crystal	system	method	remark	result
H-terminated Si(111) (apart from the reaction site)	band of the Si-H stretch of SiH bonded to three Si (2 modes per cell) at the reacting site before the step SiH2Cl2(g) → SiHCl2* + H* (at two neighbouring top atoms (bare Si and bare Si)), A_cell = 1.2 nm²	r2SCAN+rVV10	not checked against measurements; this method's intensities are noisy on Si and Ge, and weak ones by twofold or more	infrared intensity (per cell, field normal to the surface) 27 km/mol
Ge(001)-(2×1) surface covered with adsorbed hydrogen	band of the antisymmetric Ge-H stretch of GeH2 bonded to two Ge (2 modes per cell) at the reacting site before the step H* + H* → H2(g) (with both atoms from the first of two neighbouring top atoms that aren't dimerised (GeH-H and GeH-H); each site atom also has an outer H), A_cell = 2.6 nm²	rev-vdW-DF2	not checked against measurements	infrared intensity (per cell, field normal to the surface) 11 km/mol
amorphous SiO₂ surface with 4.1 OH groups per nm²	band of the Si-H stretch of SiH2 bonded to I and O (2 modes per cell) at the reacting site after the step O-H* + SiH2I2 → O-SiH2I* + HI, A_cell = 1.5 nm²	r2SCAN+rVV10	not checked against measurements; one small patch, and a learned potential made the glass; the product may have lower forms	infrared intensity (per cell, field normal to the surface) 44 km/mol
clean monoclinic HfO₂(-111) surface	band of the C-H stretch of CH3 bonded to N (mixed with the symmetric C-H stretch of CH3 bonded to Si; the 2nd highest in wavenumber of 3 such; one mode per cell) at the reacting site after the step SiMe3(NMe2) → SiMe3* + NMe2*, A_cell = 1.3 nm²	PBEsol	not checked against measurements; the product may have lower forms; rough, from few k-points	infrared intensity (per cell, summed over both in-plane directions) 27 km/mol